Task: estimate the r2SCAN+rVV10 result for a substitutional Pb impurity at the Al site (11-fold site) in Pt2Al3 (space group P-3m1) (1 in every 27 substituted).
Answer: density of states within about 0.4 eV of the Fermi level 0.172 states/eV per atom